Calculated properties

[ωB97M(2) with measured sublimation enthalpies] reaction Mo((CH3)3CN)2Cl2(g) + 8 O2(g) → Mo(s) + 8 CO(g) + N2(g) + 2 HCl(g) + 8 H2O(g) (remark: the same calculation in ωB97M-V missed its lab check): reaction enthalpy at 298 K = -26.25 eV
[ωB97M(2) with measured sublimation enthalpies] reaction Ru(MeCp)2(g) + 32/3 H2(g) → Ru(s) + 19/6 C2H4(g) + 17/3 CH4(g) (remark: the same calculation in ωB97M-V missed its lab check): reaction enthalpy at 298 K = -4.05 eV
[ωB97M(2) with measured sublimation enthalpies] reaction 1/2 [RhCl(PF3)2]2(g) + 1/4 CH3OH(g) → Rh(s) + 2 PF3(g) + 1/4 CO(g) + HCl(g) (remark: the same calculation in ωB97M-V missed its lab check): reaction enthalpy at 298 K = 1.33 eV